Calculated properties

tetragonal Sc2Au2Sn(211) surface [No. 127] | r2SCAN | surface energy γ: 1.17 J/m^2
tetragonal SrIr2Ge2(105) surface [No. 139] | r2SCAN+rVV10 | surface energy γ: 1.45 J/m^2
orthorhombic Sc2Au(112) surface [No. 62] | r2SCAN | surface energy γ: 1.49 J/m^2
SrCo2Ge2 [I4/mmm], (001) surface | r2SCAN+rVV10 | surface energy γ: 1.24 J/m^2
cubic AlSi31(211) surface [No. 217] | r2SCAN | surface energy γ: 1.55 J/m^2
rhombohedral Ba2AuO2I(0001) surface [No. 166] | r2SCAN+rVV10 | surface energy γ: 0.52 J/m^2
NbSi31 [I-43m], (111) surface | r2SCAN | surface energy γ: 1.42 J/m^2
tetragonal Y2SbSe(110) surface [No. 123] | r2SCAN+rVV10 | surface energy γ: 0.66 J/m^2